Computed values

monoclinic C14H12Br2O2 (space group C2/c) | r2SCAN+rVV10 | mean electron mass 5.80 electron masses
monoclinic Ca3InP (space group C2/m) | r2SCAN+rVV10 | mean Bader charge (Ca) 1.35 e | mean Bader charge (In) -1.91 e | mean Bader charge (P) -2.14 e
Tl2ZrSe3 (space group P21/m) | r2SCAN+rVV10 | mean Bader basin volume (Tl) 30.0 Å³ | mean Bader basin volume (Zr) 13.8 Å³ | mean Bader basin volume (Se) 31.3 Å³
LaMg2VN4 (space group Pmn21) | r2SCAN | mean electron mass 2.70 electron masses
cubic CuPd2S4 (space group Fd-3m) | r2SCAN | colour CIELAB (L*) 81 | colour CIELAB (a*) -8 | colour CIELAB (b*) 10 | colour CIELAB (C*) 13
tetragonal Co5Zn2GaB2 (space group P4/mbm) | r2SCAN | energy of formation -0.11 eV per atom
V3O2(BO3) (space group P21212) | HSE06 | theoretical least direct gap 1.27 eV
NbRu2Au (space group P4/mmm) | HSE06 | theoretical band gap 0.00 eV